Simulation summary

r2SCAN predicts that hydrogen interstitial (H_i) in low-density amorphous InGaZnO4, density 5.53 g/cc (q = -1, d(H–In) = 1.84 Å, 2.22 Å, d_min(H···O) = 2.64 Å) (remark: a learned potential made the glass; this method's wavenumbers just missed their lab check) has a highest hydrogen mode frequency, harmonic of 1412 1/cm and a Bader atomic charge of H of -0.46 e.